Calculated properties

Crystal & System & Method & Remark & Result \\
\hline
SiH2I/Mo(321) & - & rev-vdW-DF2 & this method missed its lab check; some starts fell apart, so it may be short-lived & energy of formation from SiH4(g), HI(g) and H2(g) -2.78 eV \\
SiOH on Si-terminated Mo3Si(110) & - & rev-vdW-DF2 & this method missed its lab check & energy of formation from H2O(g), SiH4(g) and H2(g) -1.37 eV \\
SiCl2OC(CH3)(CHC(CH3)(O)) adsorbed on the silicon-terminated (011) surface of PtSi (indexed with b < a < c) & - & optB88-vdW//rev-vdW-DF2 & the same calculation in rev-vdW-DF2 missed its lab check; some starts fell apart, so it may be short-lived & formation energy, gas references CH4, H2O, SiH4, HCl and H2 -0.04 eV \\
C2H5 adsorbed on Si-terminated C54-TiSi2(111) & - & optB88-vdW//rev-vdW-DF2 & the same calculation in rev-vdW-DF2 missed its lab check & formation energy relative to CH4(g) and H2(g) 0.87 eV \\
adsorbed OH on Ir(111) with preadsorbed O at 5.8 atoms/nm² & lateral cell area: 1.03 nm² & rev-vdW-DF2 & this method missed its lab check on clean surfaces & formation energy relative to H2O(g) and H2(g) 0.18 eV; weakening of adsorption relative to the clean surface (positive if weaker) -0.02 eV \\
oxygen vacancy in 10:1:1 amorphous In-Ga-Zn oxide (In:Ga:Zn cation ratio) & O coordination 3 In + 1 Zn, mean of 3 sites, Fermi level at E_C, versus ½O2 & HSE06 hybrid DFT & a learned potential made the glass; not checked against measurements & formation energy in charge state +2 1.48 eV \\
O vacancy near the interface of SiO2 on Si0.75Ge0.25(001) strained to Si & in a-SiO2, 1.8 Å from interface 1, site bonded to 2 Si, E_F at the Si0.75Ge0.25 VBM, referenced to molecular O2 & HISS & one site in one model; not checked against measurements & defect formation energy in charge state 0 5.62 eV \\
NH2* on Ru(0001) with C5H5 preadsorbed at 1.3 nm⁻² & lateral cell area: 1.59 nm² & RPBE//rev-vdW-DF2 & the same calculation in rev-vdW-DF2 missed its lab check on clean surfaces & formation energy relative to NH3(g) and H2(g) -0.10 eV \\
substitutional nitrogen impurity (N_O) in amorphous InGaZnO4 & O site, original bond lengths 1.82 Å (Ga), 2.10 Å (In), 2.11 Å (In), Fermi energy at the CBM, relative to ½N2 and ½O2 & HSE06 hybrid DFT & a learned potential made the glass; not checked against measurements, and a related check on crystals missed; a single hole may be bound too weakly; one site in one model & formation energy in charge state 0 4.50 eV \\
SiH2N(C(CH3)(NCH3))(CH3) adsorbed on Co/Si-terminated CoSi(100) & - & rev-vdW-DF2 & this method missed its lab check & formation energy ΔE_f with respect to gaseous CH4, NH3, SiH4 and H2 1.59 eV \\
amorphous indium gallium oxide (1:2 In:Ga) with one O replaced by F & O site originally coordinated by two Ga (1.89, 2.10 Å) and two In (2.21, 2.24 Å), Fermi level at the CBM, relative to ½F2 and ½O2 & HISS & a learned potential made the glass; not checked against measurements; one site in one model & formation energy in charge state +1 -0.73 eV \\
substitutional Cl at the O site in a-InGaZnO with In:Ga:Zn = 4:2:3 & O site originally coordinated by Zn (2.08 Å) and three In (2.11, 2.18, 2.21 Å), E_F at the CBM, referenced to ½Cl2 and ½O2 & HISS & a learned potential made the glass; not checked against measurements; one site in one model & formation energy in charge state +1 2.75 eV; formation energy in charge state -1 4.01 eV \\
O interstitial near the amorphous SiO2/amorphous InGaZnO4 interface & 3.2 Å into the amorphous InGaZnO4 from interface 2, bonded to 2 In + 1 O at charge +1, bonded to 3 In + 1 Zn at charge -2, Fermi level at the VBM of amorphous InGaZnO4, against O2 molecules & r2SCAN meta-GGA & one site in one model; includes a wider rearrangement of the stack; not checked against measurements & defect formation energy in charge state +1 -0.16 eV; defect formation energy in charge state 0 0.40 eV \\
an interstitial N2 molecule in amorphous In-Ga-Zn oxide (In:Ga:Zn = 5:1:6) & at a site beside a void where it rests at charge 0 as an N2 molecule, with N bonded to Zn at 2.42 Å, and N bonded to Zn at 2.36 Å, Fermi level at the conduction band minimum, against N2 gas & DD-PBE0 & a learned potential made the glass; not checked against measurements; without dispersion; one site in one model; includes a lasting rearrangement of the glass & formation energy in charge state 0 1.87 eV \\
adsorbed RhCl on Rh(111) with preadsorbed O at 9.9 atoms/nm² & lateral cell area: 1.01 nm² & optB88-vdW//rev-vdW-DF2 & the same calculation in rev-vdW-DF2 missed its lab check on clean surfaces; the layer rearranges into a higher form than its reference, and a lower one may exist; the search may have missed a lower arrangement of the layer & E_form (ref. Rh(s), HCl(g), H2(g)) 0.87 eV; weakening of adsorption relative to the clean surface (positive if weaker) 0.75 eV \\
CH2CHC on Ni-terminated delta-Ni2Si(100) (axes b < a < c) & - & optB88-vdW//rev-vdW-DF2 & the same calculation in rev-vdW-DF2 missed its lab check & formation energy relative to CH4(g) and H2(g) 3.40 eV \\
N on O's site in amorphous In-Ga-Zn oxide (In:Ga:Zn = 3:1:2) & at an O site originally bonded to In at 2.03 Å, In at 2.05 Å, In at 2.08 Å, Fermi level at the conduction band minimum, against ½N2 and ½O2 & HSE06 (relaxed in HSE06) & a learned potential made the glass; not checked against measurements, and a related check on crystals missed; one site in one model & formation energy in charge state +1 6.35 eV; formation energy in charge state 0 4.68 eV; formation energy in charge state -1 4.48 eV \\
O interstitial in amorphous In-Ga-Zn-O (In:Ga:Zn = 1:1:4) & at a site where it rests at charge 0 as a peroxide ion, with O bonded to Ga at 1.87 Å, Zn at 2.01 Å, and O bonded to In at 2.10 Å, Ga at 2.16 Å, Fermi level at the conduction band minimum, against ½O2 & DD-PBE0 & a learned potential made the glass; not checked against measurements, and a related check on crystals missed; one site in one model; includes a lasting rearrangement of the glass & formation energy in charge state 0 1.27 eV; formation energy in charge state -2 -2.71 eV \\
O interstitial in an amorphous In-Zn mixed oxide (In:Zn = 2:1 by moles of metal) & at a site where it rests at charge 0 as a peroxide ion, with O bonded to Zn at 1.96 Å, In at 2.20 Å, In at 2.56 Å, and O bonded to Zn at 2.03 Å, In at 2.23 Å, Fermi level at the conduction band minimum, against ½O2 & HSE06 hybrid DFT & a learned potential made the glass; not checked against measurements, and a related check on crystals missed; one site in one model & formation energy in charge state 0 0.58 eV; formation energy in charge state -2 -0.23 eV \\
CNC(CH3)NC/Co(0001) & - & rev-vdW-DF2 & this method missed its lab check & energy of formation from CH4(g), NH3(g) and H2(g) 5.16 eV \\
Si-terminated hexagonal MoSi2(10-11) with adsorbed SiIN(CH3)2 & - & RPBE//rev-vdW-DF2 & the same calculation in rev-vdW-DF2 missed its lab check & formation energy, gas references CH4, NH3, SiH4, HI and H2 0.96 eV \\
Al(N(CH3)2)2 adsorbed on Al/Rh-terminated RhAl(110) & - & optB88-vdW//rev-vdW-DF2 & the same calculation in rev-vdW-DF2 missed its lab check & formation energy taking Al(s), CH4(g), NH3(g) and H2(g) as the reference states 0.57 eV \\
substitutional chlorine impurity (Cl_O) in amorphous In2O3 & oxygen position formerly bound to four indium atoms at 2.06, 2.13, 2.21 and 2.44 Å, Fermi level at the bottom of the conduction band, relative to half a molecule each of Cl2 and O2 & HSE06 hybrid DFT & a learned potential made the glass; not checked against measurements; one site in one model & formation energy in charge state +1 1.46 eV \\
Cu(CH3N(CH3)CH2C(CH3)O)(dmap) adsorbed on Al-terminated θ-CuAl2(001) & dmap: 1-dimethylamino-2-propoxide & RPBE//rev-vdW-DF2 & the same calculation in rev-vdW-DF2 missed its lab check; a bond is so stretched that an adsorbate may be little more than its pieces; some starts fell apart, so it may be short-lived & formation energy referenced to solid Cu and gas-phase CH4, H2O, NH3 and H2 10.85 eV \\
W self-adatom on the (111) face of BCC W & non-reconstructed surface & DFT (PBEsol) & not checked against measurements; this ideal face wouldn't be stable in equilibrium & formation energy, with the bulk as the reference state 0.19 eV \\
N on O's site in amorphous In-Ga-Zn oxide (In:Ga:Zn = 2:3:1) & at an O site originally bonded to Ga at 1.88 Å, Ga at 2.02 Å, Zn at 2.12 Å, In at 2.22 Å, Fermi level at the conduction band minimum, against ½N2 and ½O2 & r2SCAN meta-GGA & a learned potential made the glass; not checked against measurements, and a related check on crystals missed; one site in one model & formation energy in charge state +1 6.03 eV; formation energy in charge state -1 3.77 eV \\
one added water molecule (whole or as two hydroxyls) in amorphous In-Ga oxide (In:Ga = 3:1) & at a site beside a void where it rests at charge 0 as two hydroxyls, with O bonded to Ga at 2.17 Å, In at 2.21 Å, In at 2.29 Å, and O bonded to In at 2.16 Å, In at 2.19 Å, In at 2.35 Å, Fermi level at the conduction band minimum, against water vapour & HSE06 hybrid DFT & a learned potential made the glass; not checked against measurements, and a related check on crystals missed; without dispersion; one site in one model & formation energy in charge state 0 -1.44 eV \\
Ni(CH2CHCH)Cp adsorbed on Al/Ni-terminated NiAl(110) & - & r2SCAN+rVV10//rev-vdW-DF2 & the same calculation in rev-vdW-DF2 missed its lab check & E_form (ref. Ni(s), CH4(g), H2(g)) 9.47 eV \\
SiF2I adsorbed on Ni/Si-terminated NiSi(111) & - & r2SCAN+rVV10//rev-vdW-DF2 & the same calculation in rev-vdW-DF2 missed its lab check & formation energy ΔE_f with respect to gaseous HF, SiH4, HI and H2 -4.64 eV \\
H interstitial near the amorphous HfO2/amorphous In2O3 interface & on the a-In2O3 side, 2.1 Å from interface 2, bonds: 1 O at charge +1, 1 In at charge -1, Fermi level at the valence band maximum of a-In2O3, chemical potential from H2 molecules & r2SCAN meta-GGA & one site in one model; not checked against measurements & defect formation energy in charge state +1 -2.56 eV \\
SiH2N(C(CH3)(NCH(CH3)2))(CH(CH3)2) adsorbed on Cu(111) & - & optB88-vdW//rev-vdW-DF2 & the same calculation in rev-vdW-DF2 missed its lab check & formation energy ΔE_f with respect to gaseous CH4, NH3, SiH4 and H2 5.04 eV \\
self-trapped holes (a peroxide at charge +2) in amorphous In-Ga-Zn oxide (In:Ga:Zn = 1:1:2) & on atoms within a few Å of an O site at the top of the valence band, originally bonded to Zn at 1.83 Å, Zn at 1.91 Å, Zn at 1.92 Å, Fermi level at the conduction band minimum, against the perfect film & r2SCAN meta-GGA & a learned potential made the glass; not checked against measurements, and a related check on crystals missed; a single hole may be bound too weakly; one site in one model; the holes would rather be in the valence band & formation energy in charge state +1 1.49 eV \\